DFT results

Compound & Space group & Case & Method & Result \\
\hline
SrAuAs & P63/mmc & -1.5% biaxial strain in the (10-10) plane & r2SCAN meta-GGA & lowest optical phonon at the zone centre (negative if imaginary) 53.33 cm⁻¹ \\
LaGa$_2$ intermetallic & P6/mmm & lattice parameters set to LaCu$_2$ values & DFT (PBE) & lowest optical phonon at the zone centre (negative if imaginary) 58.27 cm⁻¹ \\
Li$_2$SO$_3$ & Cc & - & DFT-LDA & lowest optical phonon at the zone centre (negative if imaginary) 106.0 cm⁻¹; mean electronic relative permittivity 2.933; long-wavelength refractive index (mean over directions) 1.713 \\
Co$_2$Ni$_2$SiGe & P$\bar{6}$m2 & - & PET-OMat-S (machine-learned potential) & lowest optical phonon at the zone centre (negative if imaginary) 77.37 cm⁻¹ \\
BaSe$_2$ (barium selenide) & I4/mmm & - & DFT (PBEsol) & lowest optical phonon at the zone centre (negative if imaginary) 49.37 cm⁻¹ \\
AgInSn & F-43m & - & DFT (PBE) & lowest optical phonon at the zone centre (negative if imaginary) 62.76 cm⁻¹ \\
half-Heusler MgNiBi & F$\bar{4}$3m & under 3 GPa pressure & CHGNet 0.3.0 (machine-learned potential) & lowest optical phonon at the zone centre (negative if imaginary) 95.34 cm⁻¹ \\
Sr2CaMoO6 & Fm-3m & at 4.5 GPa & r2SCAN meta-GGA & lowest optical phonon at the zone centre (negative if imaginary) -193.4 cm⁻¹ \\